Simulation summary

HfTaCSb (P6₃mc) was studied in AM05, where its cell volume per atom equals 16.2 Å^3/atom.